First-principles data

Within r2SCAN + Landauer transport, the bcc W(110) / one sheet of graphene / fcc Cu(111) junction (bottom→top, matched at 7:9:9 surface cells, ≤ 2.6% strain, relative twists 6° then 0° between adjacent close-packed rows, zigzag edge direction of the sheet) (remark: this method missed its lab check on sharp joins of pure metals; an idealized interface) is found to have a specific resistance of 5.91 fΩ m², a mean electron reflection probability (incident from the lower W) of 82.9 %, a mean electron reflection probability (incident from the upper Cu) of 87.3 % and a Landauer conductance per area of 0.1440 ×10¹⁵ S/m².
Hydrogen substituting for nitrogen in YAl$_3$N$_4$ (space group No. 8) (ordered alloy, Wyckoff position 2a, neighbors: 2 Al + 2 Y, mean distance 1.99 Å) was studied in DD-RSH-CAM, where its emission width at 300 K (hole capture at charge +1) equals 0.66 eV.
A C atom (bonded to 3 H and Al; one of 2 alike) of intact adsorbed AlMe2Cl on α-quartz SiO2(0001) with 9.7 geminal silanols per nm² (coverage 0.70 per nm²) was studied in HSE06 ΔSCF on r2SCAN+rVV10 geometries (remark: not checked against measurements), where its core-level C 1s binding-energy shift (relative to C bonded to 3 H and Al in gaseous AlMe2Cl) equals -1.38 eV.
Within rev-vdW-DF2, CH$_3$C(CH$_2$)NCCH* → CH$_3$C(CH)NCCH* + H* on Co/Si-terminated CoSi(100) (remark: not checked against measurements) is found to have a reaction energy (each species adsorbed separately) of 0.15 eV.
An In atom (neighbours O at 2.07, 2.11, 2.12 and 2.27 Å; nearest metal In at 3.04 Å; 2.11 Å from the defect) at an O vacancy (charge +1; the missing O was bonded to 3 In; nearest metals In at 2.0 Å, In at 2.1 Å, In at 2.5 Å, In at 3.4 Å and In at 3.7 Å) in amorphous In2O3 was studied in LAK on r2SCAN geometries (remark: a learned potential made the glass; this form is never the stable one in HSE06), where its net s spin on the atom (in its PAW sphere) equals 0.037 electrons, its net p spin on the atom (in its PAW sphere) equals 0.057 electrons and its net d spin on the atom (in its PAW sphere) equals 0.010 electrons.
Within PW6B95-D3(BJ)//ωB97X-D3(BJ), the gas-phase ligand-exchange reaction SiHCl$_3$ + AlI$_3$ → SiCl$_3$I + AlHI$_2$ (remark: not checked against measurements) is found to have a reaction enthalpy at 298 K of 71.7 kJ/mol.
Within PBEsol ΔSCF on r2SCAN+rVV10 geometries, an N atom (bonded to 2 C and Hf, and to Hf of the surface; one of 2 alike) of intact adsorbed Hf(NMe2)4 on bare monoclinic HfO2(-111) (coverage 0.76 per nm²) (remark: its lab check passed, but had no case like this) is found to have a core-level N 1s binding energy (from the vacuum level of the adsorbate-free surface, calibrated to one measured line) of 403.01 eV.
Hf$_{0.5}$Zr$_{0.5}$O$_2$:Pb (3.12 cat%) in the monoclinic P21/c phase with compensating V_O on 1.56% of sites (0 GPa, Zr$_{16}$Hf$_{15}$PbO$_{63}$ quasirandom supercell, single configuration) was studied in PBEsol (remark: not checked against measurements), where its shortest edge of the pseudocubic cell equals 5.106 Å, its middle edge of the pseudocubic cell equals 5.215 Å and its longest edge of the pseudocubic cell equals 5.282 Å.
the aqueous cleavage of the Si-Si bond of Si(BH3⁻)(SiH3)(OH)-SiH3 (a cluster model of silicon with boron) by OH⁻ (3 further explicit waters, etchant at 1 mol/L, associative path) was studied in LC-ωPBE-D3(BJ)/SMD//B3LYP-D4 (remark: this method missed its lab check; continuum solvation is poor at so high a charge), where its Gibbs energy of the reactant complex relative to the separated reactants (25 °C) equals 14.1 kJ/mol, its Gibbs energy of the first transition state relative to the separated reactants (Si-O forms, 25 °C) equals 86.4 kJ/mol, its Gibbs energy of the first intermediate relative to the separated reactants (adduct, 25 °C) equals 78.8 kJ/mol, its Gibbs energy of the second intermediate relative to the separated reactants (with the bond broken and a new group on the center, 25 °C) equals 35.4 kJ/mol, its Gibbs energy of the third transition state relative to the separated reactants (H transfer, 25 °C) equals 37.1 kJ/mol and its Gibbs energy of the product complex relative to the separated reactants (25 °C) equals -62.0 kJ/mol.
A Ga atom (bonded to 5 O at 1.84 to 2.02 Å) in a-Ga-Zn-O (cation ratio Ga:Zn = 5:1) (quenched sample no. 1, free of defects) was studied in LAK on r2SCAN geometries (remark: such values missed their lab check; a learned potential made the glass), where its quadrupole coupling C_Q of ⁷¹Ga equals -12.0 MHz.
rock-salt SnAs (space group No. 225) (DFT-r2SCAN optimised crystal structure) was studied in PBEsol + Boltzmann transport with a constant relaxation time (remark: the same calculation in r2SCAN missed its lab check on Hall coefficients for a constant mean free path), where its ordinary weak-field Hall coefficient at 295 K (negative if electron-like) equals -1.86 ×10⁻¹⁰ m³/C.
The reaction GaCl3(g) → GaCl2* + Cl* (dissociative adsorption; the two halves go to the two atoms of one dimer) at whichever two nearby dimer atoms give the lowest path (bare Si and bare Si) on 2×1 reconstruction of the clean Si(001) surface (slab model with a 2.36 nm² lateral cell) was studied in rev-vdW-DF2//r2SCAN+rVV10 (remark: not checked against measurements), where its reaction energy (from the separated reactants to the product) equals -2.81 eV.
Within r2SCAN + T-matrix, bismuth substituting for aluminum in AlN (neutral charge state) (remark: not checked against measurements) is found to have a resonant phonon-scattering frequency of 2.3 THz.
H interstitial near the amorphous Al$_2$O$_3$/amorphous In$_3$GaZn$_2$O$_8$ interface (3.2 Å inside a-Al$_2$O$_3$ from interface 1, coordinated by 1 O (q = +1) or 3 Al (q = -1)) was studied in HSE06 (remark: one site in one model; one charge is only metastable; this method missed its lab check; includes rebonding), where its mass-weighted displacement ΔQ between the charge states (+1/0) equals 7.1 amu^½ Å.
Within r²SCAN, an In atom (bonded to 6 O at 2.09 to 2.29 Å) in amorphous InGaZnO_x (In/Ga/Zn molar ratio 3/1/2) (quenched sample no. 1, free of defects) (remark: such values missed their lab check, which had only other elements; a learned potential made the glass) is found to have a quadrupole coupling C_Q of ¹¹⁵In of -151 MHz and a field-gradient asymmetry η of 0.44.
Within PBEsol on r2SCAN geometries, the intrinsic I$_2$ fault on the (0001) plane in GaN (space group No. 186) (p-type, carrier concentration 2×10²⁰ cm⁻³) (remark: not checked against measurements) is found to have a fault energy of 42.7 mJ/m².